Relaxed structures from a DFT study of an ordered monolayer of the alkyne C20H38 (C-H* + R-C≡CH → C-CH=CHR*, R = octadecyl) on diamond(111), with one H on each top C atom

They can include metastable forms, forms that only their symmetry keeps from distorting, and reference structures, such as a clean host or a free molecule. Many lattices were held, and may come from another functional. Learned potentials proposed many of the starting structures, and made any amorphous part.

A slab (82 C and 90 H atoms), relaxed in rev-vdW-DF2 with the first 21 atoms held:
172
Lattice="-8.8039 -2.1784 0 0 -4.3568 0 0 0 54" pbc="T T F"
H -7.546 -5.809 1
H -6.289 -3.631 1
H -3.773 -3.631 1
H -1.258 -3.631 1
H -5.031 -1.452 1
H -2.515 -1.452 1
H 0 -1.452 1
C -7.546 -5.809 2.101
C -6.289 -3.631 2.101
C -3.773 -3.631 2.101
C -1.258 -3.631 2.101
C -5.031 -1.452 2.101
C -2.515 -1.452 2.101
C 0 -1.452 2.101
C -7.546 -4.357 2.614
C -5.031 -4.357 2.614
C -2.515 -4.357 2.614
C -6.289 -2.178 2.614
C -3.773 -2.178 2.614
C -1.258 -2.178 2.614
C 0 0 2.614
C -7.546 -4.357 4.164
C -5.031 -4.356 4.161
C -2.515 -4.357 4.161
C 0 -4.356 4.163
C -6.29 -2.18 4.162
C -3.774 -2.177 4.157
C -1.255 -2.177 4.156
C -6.284 -5.088 4.675
C -3.779 -5.084 4.674
C -7.552 -2.907 4.68
C -5.031 -2.899 4.678
C -2.513 -2.902 4.663
C -0.001 -2.898 4.681
C -1.253 -0.729 4.677
C -6.291 -5.087 6.221
C -3.773 -5.081 6.224
C -7.55 -2.905 6.231
C -5.029 -2.906 6.234
C -2.512 -2.9 6.199
C -0.005 -2.906 6.237
C -1.262 -0.726 6.229
C -7.546 -5.805 6.711
C -6.29 -3.639 6.7
C -3.758 -3.624 6.694
C -1.267 -3.632 6.705
C -2.518 -1.451 6.699
C -5.033 -1.461 6.778
C -0.006 -1.453 6.786
H -7.529 -5.764 7.815
H -6.301 -3.68 7.795
H -1.288 -3.651 7.81
H -3.696 -3.576 7.794
H -2.531 -1.448 7.804
C -8.733 -3.555 8.317
C -4.94 -1.378 8.305
H -4.425 -4.828 8.631
H -7.863 -2.986 8.661
H -5.727 -3.133 9.296
H -1.592 -2.384 9.255
C -5.219 -2.166 9.359
C -0.671 -1.799 9.358
H -4.162 -5.216 10.672
H -8.149 -3.043 10.743
C -4.748 -1.795 10.735
C -0.257 -1.487 10.773
H -1.719 -4.264 11.082
H -4.043 -2.576 11.094
H -8.781 -4.605 11.291
H -6.609 -5.278 11.411
C -1.319 -0.781 11.633
C -5.842 -1.622 11.793
H -2.174 -1.461 11.796
H -6.356 -2.586 11.973
H -8.767 -6.115 12.814
H -4.715 -4.504 12.885
C -0.76 -0.327 12.984
C -5.263 -5.443 13.1
H -2.373 -3.303 13.428
H -4.502 -1.797 13.483
H -0.261 -1.186 13.474
H -7.084 -4.505 13.782
C -1.804 -4.104 13.942
C -6.297 -5.171 14.188
H -2.542 -4.888 14.194
H -6.807 -1.756 14.469
H -0.522 -2.703 14.981
H -5.152 -3.599 15.124
C -1.197 -3.542 15.231
C -5.683 -4.523 15.426
H -0.553 -4.313 15.697
H -4.905 -5.194 15.843
H -2.927 -2.353 15.77
H -7.485 -3.533 16.087
C -2.233 -3.07 16.254
C -6.697 -4.185 16.514
H -2.858 -3.928 16.568
H -7.214 -5.107 16.844
H -1.031 -1.525 17.176
H -5.549 -2.571 17.377
C -1.614 -2.412 17.489
C -6.07 -3.487 17.717
H -0.878 -3.106 17.942
H -5.282 -4.136 18.149
H -3.391 -1.332 18.092
H -7.868 -2.481 18.37
C -2.634 -1.999 18.551
C -7.076 -3.123 18.805
H -3.19 -2.893 18.895
H -7.592 -4.037 19.156
H -1.476 -0.387 19.413
H -5.929 -1.492 19.64
C -2.007 -1.296 19.756
C -6.443 -2.406 19.994
H -1.225 -1.949 20.194
H -3.8 -4.628 20.407
H -5.648 -3.045 20.428
H -8.24 -5.754 20.652
C -3.013 -0.917 20.844
C -7.444 -2.034 21.086
H -3.533 -1.828 21.197
H -7.955 -2.948 21.445
H -1.867 -3.64 21.683
H -6.295 -4.754 21.907
C -2.377 -4.557 22.035
C -6.804 -5.668 22.268
H -1.579 -0.84 22.463
H -4.17 -3.55 22.71
H -6.004 -1.948 22.697
H -8.595 -4.656 22.942
C -3.373 -4.191 23.136
C -7.798 -5.298 23.367
H -3.883 -5.107 23.493
H -8.309 -6.213 23.723
H -2.223 -2.556 23.966
H -6.638 -3.67 24.192
C -2.728 -3.475 24.322
C -7.147 -4.585 24.549
H -1.924 -4.113 24.741
H -6.347 -5.228 24.967
H -4.514 -2.468 25.02
H -0.122 -1.39 25.249
C -3.713 -3.114 25.434
C -8.131 -4.222 25.66
H -4.221 -4.031 25.788
H -8.646 -5.138 26.008
H -2.543 -1.492 26.264
H -6.952 -2.614 26.501
C -3.052 -2.41 26.619
C -7.468 -3.529 26.849
H -2.25 -3.059 27.024
H -6.673 -4.185 27.256
H -4.811 -1.377 27.349
H -0.423 -0.314 27.57
C -4.022 -2.049 27.744
C -8.444 -3.168 27.968
H -4.548 -2.961 28.085
H -0.173 -1.902 28.299
H -2.807 -4.831 28.586
H -7.233 -5.96 28.832
C -3.335 -1.381 28.935
C -7.768 -2.51 29.169
H -2.549 -2.057 29.321
H -6.989 -3.19 29.563
H -5.075 -4.676 29.719
H -0.715 -3.631 29.932
C -4.292 -5.37 30.068
C -8.741 -6.505 30.29
H -4.798 -1.908 30.467
H -0.45 -0.867 30.676
H -3.76 -4.884 30.901
H -8.225 -6.023 31.135

A slab (82 C and 90 H atoms), relaxed in rev-vdW-DF2 with the first 21 atoms held:
172
Lattice="-8.8039 -2.1784 0 0 -4.3568 0 0 0 54" pbc="T T F"
H -7.546 -5.809 1
H -6.289 -3.631 1
H -3.773 -3.631 1
H -1.258 -3.631 1
H -5.031 -1.452 1
H -2.515 -1.452 1
H 0 -1.452 1
C -7.546 -5.809 2.101
C -6.289 -3.631 2.101
C -3.773 -3.631 2.101
C -1.258 -3.631 2.101
C -5.031 -1.452 2.101
C -2.515 -1.452 2.101
C 0 -1.452 2.101
C -7.546 -4.357 2.614
C -5.031 -4.357 2.614
C -2.515 -4.357 2.614
C -6.289 -2.178 2.614
C -3.773 -2.178 2.614
C -1.258 -2.178 2.614
C 0 0 2.614
C -7.547 -4.357 4.165
C -5.032 -4.357 4.153
C -2.514 -4.355 4.157
C -8.803 -2.179 4.164
C -6.29 -2.178 4.162
C -3.773 -2.18 4.159
C -1.258 -2.177 4.162
C -6.286 -5.078 4.676
C -3.773 -5.082 4.661
C -7.542 -2.907 4.685
C -5.037 -2.91 4.67
C -2.511 -2.905 4.677
C -0.006 -2.908 4.678
C -1.257 -0.72 4.678
C -6.283 -5.083 6.226
C -3.773 -5.082 6.196
C -7.547 -2.904 6.246
C -5.03 -2.908 6.215
C -2.519 -2.901 6.232
C -0.002 -2.903 6.225
C -1.261 -0.725 6.23
C -7.543 -5.8 6.708
C -3.777 -3.634 6.695
C -5.017 -1.463 6.69
C -0.004 -1.457 6.716
C -2.525 -1.442 6.7
C -6.295 -3.627 6.782
C -1.273 -3.624 6.777
H -7.521 -5.747 7.804
H -3.78 -3.651 7.795
H -4.974 -1.52 7.792
H -0.006 -1.506 7.817
H -2.545 -1.393 7.799
C -6.163 -3.709 8.305
C -1.19 -3.67 8.3
H -5.43 -4.468 8.592
H -0.318 -4.227 8.647
H -2.831 -2.597 9.188
C -1.907 -3.171 9.319
C -6.621 -3.074 9.396
H -7.358 -2.265 9.375
H -5.187 -4.069 10.618
C -1.449 -3.313 10.739
H -0.538 -3.941 10.762
C -6.067 -3.413 10.757
H -1.141 -2.317 11.119
H -5.687 -2.486 11.235
H -7.425 -5.019 11.27
H -2.857 -4.855 11.346
C -7.021 -4.105 11.743
C -2.473 -3.886 11.723
H -3.344 -3.21 11.799
H -7.893 -3.456 11.955
H -5.421 -5.096 12.791
C -6.3 -4.469 13.042
H -0.945 -0.375 12.978
C -1.831 -4.076 13.093
H -1.434 -3.102 13.442
H -5.884 -3.548 13.497
H -7.58 -6.117 13.631
H -3.171 -1.26 13.816
C -7.144 -5.207 14.084
C -2.728 -4.666 14.174
H -8.005 -4.577 14.384
H -3.578 -3.988 14.379
H -5.472 -1.863 15.002
H -1.074 -1.214 15.212
C -6.328 -5.592 15.32
C -1.939 -0.564 15.454
H -5.878 -4.68 15.757
H -1.502 -3.967 15.81
H -7.574 -2.887 15.976
H -3.204 -2.143 16.22
C -7.109 -1.979 16.407
C -2.731 -1.21 16.584
H -7.95 -5.705 16.758
H -3.564 -4.903 16.891
H -5.391 -2.999 17.234
H -1.009 -2.171 17.453
C -6.229 -2.37 17.596
C -1.846 -1.525 17.786
H -5.755 -1.46 18.012
H -1.373 -0.591 18.149
H -7.444 -4.02 18.306
H -3.065 -3.13 18.571
C -6.961 -3.112 18.716
C -2.572 -2.208 18.939
H -7.786 -2.481 19.1
H -3.388 -1.555 19.305
H -5.215 -4.136 19.481
H -0.816 -3.199 19.711
C -6.037 -3.503 19.871
C -1.636 -2.557 20.091
H -5.546 -2.594 20.27
H -1.145 -1.634 20.458
H -7.228 -5.152 20.623
H -2.824 -4.18 20.887
C -6.736 -4.241 21.014
C -2.325 -3.262 21.254
H -7.553 -3.608 21.415
H -3.136 -2.617 21.649
H -4.974 -5.262 21.749
H -0.555 -4.265 21.985
C -5.786 -4.623 22.151
C -1.365 -3.621 22.385
H -5.286 -3.711 22.531
H -0.864 -2.702 22.747
H -6.968 -1.903 22.938
H -2.543 -0.889 23.195
C -6.467 -5.347 23.313
C -2.039 -4.328 23.557
H -7.276 -4.707 23.719
H -2.846 -3.682 23.958
H -4.698 -2.009 24.035
H -0.267 -0.98 24.279
C -5.503 -1.364 24.44
C -1.071 -0.331 24.681
H -4.996 -4.807 24.806
H -0.563 -3.769 25.035
H -6.685 -2.988 25.254
H -2.25 -1.946 25.508
C -6.174 -2.074 25.616
C -1.742 -1.028 25.861
H -6.974 -5.783 26.026
H -2.544 -4.733 26.261
H -4.406 -3.1 26.325
H -8.78 -4.223 26.591
C -5.2 -2.444 26.734
C -0.773 -1.383 26.987
H -4.681 -1.531 27.084
H -0.256 -0.465 27.329
H -6.381 -4.052 27.582
H -1.971 -2.974 27.833
C -5.861 -3.137 27.926
C -1.45 -2.06 28.177
H -6.653 -2.48 28.337
H -4.098 -4.169 28.627
H -2.244 -1.394 28.57
H -8.514 -5.28 28.919
C -4.876 -3.497 29.038
C -0.489 -2.418 29.309
H -4.344 -2.584 29.361
H -8.757 -3.686 29.635
H -6.064 -5.084 29.957
C -5.539 -4.158 30.246
H -1.716 -3.983 30.21
C -1.188 -3.061 30.506
H -6.284 -3.486 30.705
H -1.936 -2.376 30.94
H -4.8 -4.418 31.021
H -0.473 -3.323 31.302

A slab (82 C and 90 H atoms), relaxed in rev-vdW-DF2 with the first 21 atoms held:
172
Lattice="-8.8039 -2.1784 0 0 -4.3568 0 0 0 54" pbc="T T F"
H -7.546 -5.809 1
H -6.289 -3.631 1
H -3.773 -3.631 1
H -1.258 -3.631 1
H -5.031 -1.452 1
H -2.515 -1.452 1
H 0 -1.452 1
C -7.546 -5.809 2.101
C -6.289 -3.631 2.101
C -3.773 -3.631 2.101
C -1.258 -3.631 2.101
C -5.031 -1.452 2.101
C -2.515 -1.452 2.101
C 0 -1.452 2.101
C -7.546 -4.357 2.614
C -5.031 -4.357 2.614
C -2.515 -4.357 2.614
C -6.289 -2.178 2.614
C -3.773 -2.178 2.614
C -1.258 -2.178 2.614
C 0 0 2.614
C -7.547 -4.357 4.163
C -5.033 -4.355 4.158
C -2.515 -4.357 4.152
C -6.288 -2.177 4.164
C -3.774 -2.18 4.16
C -1.257 -2.178 4.161
C 0.001 0 4.164
C -6.29 -5.077 4.68
C -3.774 -5.082 4.661
C -7.539 -2.908 4.677
C -5.035 -2.906 4.681
C -2.509 -2.91 4.67
C -0.004 -2.907 4.682
C -1.26 -0.721 4.674
C -6.286 -5.082 6.234
C -3.774 -5.082 6.194
C -7.544 -2.903 6.224
C -5.027 -2.903 6.242
C -2.516 -2.907 6.214
C 0.001 -2.903 6.24
C -1.264 -0.725 6.223
C -7.544 -5.814 6.715
C -3.767 -3.636 6.7
C -2.531 -1.461 6.687
C -5.021 -1.442 6.703
C -0.003 -1.443 6.699
C -6.276 -3.627 6.788
C -1.253 -3.628 6.776
H -7.55 -5.856 7.818
H -3.748 -3.662 7.802
H -2.591 -1.51 7.787
H -4.997 -1.387 7.803
H -0.007 -1.397 7.793
C -6.378 -3.661 8.318
C -1.364 -3.709 8.299
H -1.873 -4.62 8.625
H -7.276 -4.185 8.666
H -4.728 -2.6 9.186
C -5.669 -3.14 9.332
C -1.138 -2.895 9.343
H -0.643 -1.923 9.271
H -2.201 -4.166 10.715
C -1.678 -3.19 10.711
C -6.177 -3.147 10.761
H -7.076 -2.498 10.802
H -2.458 -2.429 10.921
H -6.528 -4.158 11.045
H -4.672 -1.73 11.392
H -8.786 -4.442 11.683
C -5.175 -2.63 11.799
H -0.027 -4.026 11.851
C -0.662 -3.121 11.854
H -4.379 -3.38 11.961
H -6.575 -5.823 12.958
C -5.824 -2.261 13.135
C -1.34 -2.946 13.209
H -1.991 -2.052 13.154
H -2.017 -3.802 13.408
H -6.391 -3.129 13.527
H -4.189 -5.347 13.767
H -8.387 -4.224 14.072
C -4.831 -1.785 14.199
C -0.367 -2.77 14.371
H -4.148 -2.615 14.463
H -8.645 -5.899 14.581
H -6.131 -4.735 15.204
H -1.604 -1.328 15.383
C -5.499 -5.604 15.467
C -1.048 -2.253 15.634
H -6.194 -2.012 15.87
H -1.812 -2.981 15.975
H -3.776 -4.478 16.139
H -8.08 -3.466 16.392
C -4.509 -5.196 16.56
C -0.077 -1.953 16.771
H -3.919 -1.724 16.871
H -8.374 -5.063 17.09
H -5.731 -3.663 17.475
H -1.263 -0.369 17.631
C -5.175 -4.569 17.786
C -0.749 -1.29 17.969
H -5.939 -5.266 18.185
H -1.546 -1.952 18.361
H -3.408 -3.537 18.491
H -7.774 -2.475 18.688
C -4.194 -4.202 18.901
C -8.581 -3.119 19.091
H -3.668 -5.113 19.244
H -8.079 -4.039 19.449
H -5.374 -2.598 19.752
H -0.945 -3.67 19.902
C -4.859 -3.516 20.096
C -0.446 -0.233 20.265
H -5.657 -4.173 20.498
H -1.256 -0.873 20.668
H -3.08 -2.514 20.819
H -7.47 -5.773 20.983
C -3.886 -3.16 21.221
C -8.281 -2.052 21.389
H -3.383 -4.08 21.578
H -7.785 -2.971 21.756
H -5.053 -1.533 22.045
H -0.641 -2.591 22.186
C -4.554 -2.455 22.402
C -0.148 -3.511 22.555
H -5.364 -3.098 22.802
H -0.964 -4.146 22.957
H -2.773 -1.464 23.136
H -7.175 -4.692 23.281
C -3.587 -2.104 23.534
C -7.987 -5.332 23.683
H -3.093 -3.026 23.895
H -7.489 -1.895 24.047
H -4.761 -4.832 24.345
H -0.354 -1.521 24.486
C -4.26 -1.394 24.708
C -8.661 -4.619 24.852
H -5.071 -2.036 25.107
H -0.67 -3.081 25.251
H -2.494 -4.739 25.449
H -6.894 -3.611 25.587
C -3.3 -1.034 25.842
C -7.699 -4.262 25.983
H -2.794 -1.951 26.201
H -7.194 -5.18 26.34
H -4.499 -3.783 26.657
H -0.087 -0.472 26.8
C -3.986 -4.696 27.018
C -8.382 -3.567 27.159
H -4.788 -5.353 27.41
H -0.382 -2.043 27.55
H -2.249 -3.647 27.776
H -6.635 -2.532 27.907
C -3.037 -4.327 28.158
C -7.426 -3.206 28.294
H -2.506 -0.878 28.504
H -6.9 -4.118 28.636
H -4.284 -2.77 28.987
H -8.651 -5.994 29.132
C -3.746 -3.668 29.342
C -8.119 -2.542 29.483
H -4.525 -4.355 29.722
H -0.099 -1.043 29.869
H -2.022 -2.589 30.136
H -6.377 -5.838 30.26
C -2.804 -3.286 30.483
C -7.162 -2.171 30.615
H -2.296 -4.174 30.894
H -6.658 -3.065 31.018
H -3.347 -2.796 31.307
H -7.69 -6.034 31.446

A slab (44 C and 46 H atoms), relaxed in rev-vdW-DF2 with the first 12 atoms held:
90
Lattice="2.5154 4.3568 0 -2.5154 4.3568 0 0 0 54" pbc="T T F"
H 0 2.905 1
H -1.258 5.083 1
H 1.258 5.083 1
H 0 7.261 1
C 0 2.905 2.101
C -1.258 5.083 2.101
C 1.258 5.083 2.101
C 0 7.261 2.101
C 0 0 2.614
C -1.258 2.178 2.614
C 1.258 2.178 2.614
C 0 4.357 2.614
C -1.257 2.179 4.168
C -2.514 4.357 4.159
C -0.001 4.357 4.16
C -1.257 6.534 4.157
C 0.006 1.45 4.677
C -1.258 3.637 4.679
C 1.259 3.629 4.668
C -0.005 5.806 4.679
C 0.001 1.453 6.229
C -1.26 3.631 6.232
C 1.259 3.628 6.208
C -0.001 5.808 6.231
C 0 2.907 6.706
C 1.26 5.079 6.693
C 0 7.26 6.712
C -1.269 5.086 6.783
H 0.012 2.913 7.807
H 1.283 5.059 7.786
H -0.006 7.271 7.823
C -1.159 5.077 8.311
H -0.174 4.746 8.654
H -0.459 1.434 9.217
C 0.571 1.077 9.338
H 1.22 3.298 10.689
H -0.359 5.28 10.774
C -1.443 5.497 10.753
C 0.803 2.523 11.362
H -0.291 2.699 11.384
H -1.931 4.73 11.388
H 1.281 4.863 12.719
H -0.031 6.967 12.72
C 1.381 2.701 12.764
H 1.038 1.873 13.415
C 1.004 4.037 13.402
H -0.098 4.092 13.505
H -0.968 2.074 14.682
H -2.273 4.215 14.655
C 1.657 4.274 14.762
C 1.282 5.616 15.384
H 1.379 3.455 15.454
H 0.182 5.673 15.504
H 0.541 1.463 16.601
H -0.672 3.673 16.64
C -0.558 1.516 16.729
C -0.926 2.861 17.349
H 1.699 5.058 17.433
H 0.49 7.274 17.485
H 0.861 3.068 18.549
H -0.357 5.281 18.602
C -0.237 3.122 18.686
C -0.605 4.466 19.309
H -0.49 2.309 19.394
H -1.703 4.515 19.447
H 1.185 4.665 20.509
C 0.086 4.722 20.646
H -0.027 6.883 20.57
C -0.275 6.066 21.275
H -0.169 3.908 21.35
H -1.372 6.119 21.42
H -0.992 1.906 22.459
H -2.19 4.118 22.569
C 0.427 6.313 22.608
H 0.185 5.489 23.308
C 0.067 7.647 23.257
H 1.484 3.347 23.393
H -0.662 3.462 24.469
H 0.642 1.318 24.607
C -1.761 3.511 24.604
C -2.133 4.831 25.276
H 0.5 7.03 25.281
H 1.798 4.877 25.399
H -0.365 4.983 26.513
C -1.464 5.03 26.636
H 0.925 2.853 26.683
C 0.661 1.986 27.311
H -1.73 4.183 27.295
H -0.427 2.028 27.486
H 1.162 2.109 28.284

A slab (44 C and 46 H atoms), relaxed in rev-vdW-DF2 with the first 12 atoms held:
90
Lattice="-5.0308 0 0 0 -4.3568 0 0 0 54" pbc="T T F"
H -3.773 -3.631 1
H -1.258 -3.631 1
H -2.515 -1.452 1
H 0 -1.452 1
C -3.773 -3.631 2.101
C -1.258 -3.631 2.101
C -2.515 -1.452 2.101
C 0 -1.452 2.101
C -3.773 -2.178 2.614
C -1.258 -2.178 2.614
C -2.515 0 2.614
C 0 0 2.614
C -5.029 -4.356 4.16
C -3.773 -2.177 4.163
C -1.258 -2.18 4.162
C -2.517 0 4.157
C -5.026 -2.906 4.681
C -2.522 -2.908 4.675
C -3.772 -0.72 4.68
C -1.258 -0.726 4.666
C -2.517 -2.906 6.223
C -0.001 -2.902 6.24
C -3.771 -0.726 6.237
C -1.258 -0.726 6.203
C -1.262 -3.634 6.698
C -2.505 -1.459 6.704
C -0.007 -1.443 6.708
C -3.779 -3.621 6.787
H -1.266 -3.657 7.794
H -2.474 -1.499 7.811
H -0.027 -1.399 7.809
C -3.696 -3.689 8.319
H -2.824 -4.246 8.669
H -0.373 -2.696 9.123
C -4.492 -3.271 9.314
H -2.724 -0.718 10.624
C -4.311 -3.592 10.773
H -0.094 -4.288 11.058
H -2.175 -3.451 11.082
C -2.985 -4.189 11.237
H -4.514 -2.675 11.366
H -1.321 -1.547 12.639
C -3.052 -0.249 12.71
H -3.82 -1.038 12.822
H -0.99 -4.287 13.28
H -3.412 -3.75 13.316
C -1.732 -0.75 13.292
H -0.068 -2.491 14.672
H -2.577 -2.138 14.723
C -1.867 -1.289 14.717
C -0.54 -1.733 15.331
H -4.872 -0.875 15.353
H -2.324 -0.511 15.361
H -3.876 -3.456 16.695
H -1.359 -3.187 16.708
C -0.68 -2.314 16.738
C -4.38 -2.728 17.362
H -3.707 -1.85 17.411
H -1.176 -1.569 17.393
H -0.145 -4.23 18.702
H -2.656 -0.081 18.714
C -4.52 -3.34 18.756
C -3.184 -3.733 19.387
H -0.01 -2.622 19.42
H -2.535 -2.839 19.456
H -1.446 -1.084 20.729
H -3.97 -0.908 20.699
C -3.325 -0.011 20.77
H -3.86 -3.667 21.441
C -1.989 -0.394 21.405
H -1.351 -3.849 21.489
H -2.773 -1.946 22.694
H -0.253 -2.112 22.754
C -2.136 -1.044 22.78
C -0.805 -1.425 23.426
H -0.171 -0.523 23.521
H -2.683 -0.353 23.452
H -1.601 -2.984 24.698
H -4.121 -3.152 24.815
C -0.97 -2.08 24.797
C -4.681 -2.454 25.468
H -1.533 -1.393 25.46
H -4.046 -1.552 25.559
H -0.47 -3.988 26.752
C -4.864 -3.089 26.848
H -2.969 -4.167 26.896
C -3.544 -3.462 27.519
H -0.394 -2.389 27.496
H -2.914 -2.571 27.673
H -3.704 -3.936 28.5

A slab (44 C and 46 H atoms), relaxed in rev-vdW-DF2 with the first 12 atoms held:
90
Lattice="2.5154 4.3568 0 -2.5154 4.3568 0 0 0 54" pbc="T T F"
H 0 2.905 1
H -1.258 5.083 1
H 1.258 5.083 1
H 0 7.261 1
C 0 2.905 2.101
C -1.258 5.083 2.101
C 1.258 5.083 2.101
C 0 7.261 2.101
C 0 0 2.614
C -1.258 2.178 2.614
C 1.258 2.178 2.614
C 0 4.357 2.614
C -1.258 2.179 4.159
C 0 4.357 4.168
C -1.257 6.535 4.159
C 0 8.713 4.157
C -0.001 1.45 4.667
C -1.263 3.629 4.677
C 1.264 3.628 4.678
C 0.001 5.816 4.679
C -0.001 1.45 6.207
C -1.258 3.632 6.229
C 1.259 3.63 6.231
C 0.002 5.811 6.232
C -0.002 2.901 6.693
C -1.257 5.086 6.705
C 1.258 5.083 6.712
C 0.011 7.267 6.783
H -0.025 2.878 7.786
H -1.269 5.091 7.806
H 1.268 5.094 7.822
C -0.098 7.258 8.312
H 1.435 2.564 8.657
H -0.8 3.627 9.213
C -1.828 3.264 9.338
H 0.054 1.126 10.708
H 1.625 3.105 10.783
C 0.193 7.68 10.756
C -2.044 4.701 11.373
H -0.948 4.871 11.387
H 0.685 6.909 11.384
H 0.013 2.678 12.738
H 1.315 4.788 12.74
C -0.097 0.517 12.78
C 0.284 1.851 13.422
H -2.269 4.042 13.425
H -1.13 6.261 13.53
H -0.252 4.245 14.704
H 1.036 6.391 14.658
C -0.379 2.087 14.778
C -0.006 3.427 15.409
H -0.113 1.265 15.47
H 1.091 3.475 15.551
H -1.801 3.635 16.598
C -0.704 3.685 16.743
H -0.57 5.842 16.657
C -0.339 5.028 17.37
H -0.46 2.869 17.451
H 0.757 5.073 17.529
H 0.366 0.897 18.534
H 1.597 3.097 18.618
C -1.053 5.295 18.694
C -0.686 6.635 19.327
H -0.826 4.478 19.405
H 0.41 6.679 19.485
H 0.02 2.494 20.492
H 1.255 4.697 20.598
C 1.115 2.536 20.652
C 1.482 3.871 21.299
H -1.17 6.071 21.358
H 0.061 8.265 21.461
H -0.331 4.07 22.465
C 0.765 4.112 22.626
H 0.899 6.274 22.603
H 0.996 3.28 23.32
C 1.128 5.438 23.291
H -0.292 1.119 23.453
H -0.682 5.625 24.462
H -1.966 3.463 24.638
C 0.413 5.659 24.623
H 0.64 4.814 25.302
C 0.785 6.971 25.31
H -0.634 2.649 25.46
H 1.504 2.802 26.497
H 0.251 0.638 26.707
C 0.084 7.177 26.653
C -2.032 4.124 27.341
H 0.309 6.321 27.315
H -0.949 4.146 27.545
H -0.041 8.614 28.301

A slab (50 C and 48 H atoms), relaxed in rev-vdW-DF2 with the first 15 atoms held:
98
Lattice="-6.2885 2.1784 0 0 -4.3568 0 0 0 54" pbc="T T F"
H -1.258 -3.631 1
H -5.031 -1.452 1
H -2.515 -1.452 1
H 0 -1.452 1
H -3.773 0.726 1
C -1.258 -3.631 2.101
C -5.031 -1.452 2.101
C -2.515 -1.452 2.101
C 0 -1.452 2.101
C -3.773 0.726 2.101
C -3.773 -2.178 2.614
C -1.258 -2.178 2.614
C -5.031 0 2.614
C -2.515 0 2.614
C 0 0 2.614
C -6.287 -2.177 4.16
C -3.775 -2.178 4.159
C -1.256 -2.18 4.159
C -5.032 0.001 4.167
C -2.517 -0.001 4.157
C -2.517 -2.904 4.667
C -6.285 -0.728 4.684
C -3.778 -0.73 4.679
C -1.257 -0.725 4.663
C -5.03 1.458 4.682
C -2.516 -2.905 6.21
C -0.005 -2.904 6.248
C -3.77 -0.728 6.234
C -1.257 -0.724 6.197
C -5.031 1.452 6.238
C -1.272 -3.636 6.702
C -2.5 -1.452 6.697
C -0.009 -1.443 6.711
C -3.766 0.723 6.711
C -5.041 -1.448 6.789
H -1.32 -3.672 7.807
H -2.432 -1.443 7.804
H -0.032 -1.397 7.813
H -3.741 0.694 7.818
C -4.922 -1.483 8.312
H -3.98 -1.931 8.628
H -0.357 -2.763 9.211
C -5.665 -1.053 9.342
H -3.088 -0.979 10.359
H -3.641 -2.623 10.718
C -5.205 -1.107 10.777
C -3.765 -1.562 11.015
H -5.329 -0.091 11.205
H -5.899 -1.739 11.37
H -1.219 -1.257 11.946
H -1.734 -2.864 12.472
C -3.312 -1.377 12.462
C -1.857 -1.783 12.686
H -3.439 -0.314 12.747
H -3.968 -1.951 13.146
H -5.549 0.812 13.555
C -1.35 -1.473 14.094
H -6.057 -0.774 14.141
H -1.471 -0.39 14.293
C -6.179 0.313 14.317
H -1.987 -1.987 14.84
H -3.572 0.757 15.154
C -5.659 0.668 15.71
H -4.084 -0.816 15.77
C -4.2 0.275 15.929
H -5.776 1.757 15.878
H -0.002 -2.001 16.477
H -1.583 -3.627 16.754
C -3.671 0.648 17.313
H -2.098 -0.837 17.381
H -3.785 -2.617 17.467
C -2.212 0.255 17.533
H -4.301 0.17 18.089
H -5.883 -1.461 18.359
C -1.684 -3.721 18.915
H -0.108 -0.846 18.996
C -0.224 -4.11 19.139
H -1.8 -2.629 19.064
H -2.314 0.161 19.692
H -3.894 -1.449 19.996
C -5.992 -1.541 20.521
H -4.415 1.335 20.605
H -6.108 -0.448 20.661
C -4.534 -1.931 20.76
H -0.339 -4.189 21.297
H -1.924 -1.447 21.674
H -2.451 -3.037 22.234
C -4.033 -1.56 22.156
H -4.153 -0.47 22.312
C -2.579 -1.951 22.413
H -4.677 -2.044 22.916
H -6.267 0.68 23.364
C -2.107 -1.612 23.827
H -0.501 -3.085 23.963
H -2.244 -0.528 24.004
C -0.651 -1.998 24.081
H -2.763 -2.122 24.558
H -0.324 -1.722 25.096
